Calculated properties

[r2SCAN+D3(BJ)] monoclinic TaSn3Se8 (P2/m), biaxially strained by -0.5% in the (010) plane: maximum first-shell bond length around tin = 2.758 Å, lattice strain perpendicular to the (010) planes = 0.180 %
[PET-OMat-S (machine-learned potential)] orthorhombic RuNi4Si10 (Immm) (remark: without LO-TO splitting): ω_max(Γ) = 388 cm⁻¹